{"compound": "GaN", "system": "Pd incorporated on the Ga sublattice (PdGa), charge +1, spin 1, about C3v symmetry, nucleus: Ga with 4 N at 1.93 to 1.94 Å, 3.24 Å from the atom with the most spin, mean of 6 alike", "method": "PBEsol on HSE06 geometries", "remark": "the isotropic part lacks core polarization", "Fermi contact term for ⁶⁹Ga [MHz]": -5.32, "anisotropic part (A∥ − a_iso)/2 of the ⁶⁹Ga hyperfine interaction [MHz]": 1.63}